Computed values

crystal	symmetry	case	theory	c-axis lattice parameter [Å]	mass density [g/cm³]	average nearest-neighbor distance [Å]	shortest S–X distance (X in the first shell) [Å]	first-shell S bond distance (max.) [Å]	relative change in the (10-10) interplanar spacing [%]
ZnCuSSe	P3m1, #156	under biaxial strain of +1% in the (10-10) plane	PBE	6.600	4.799	2.340	2.310	2.349	-1.067